Simulation summary

Q: What does hybrid DFT (HSE06) give for LuCm(PO4)2 (I-4m2)?
A: The calculated energy band gap is 7.03 eV.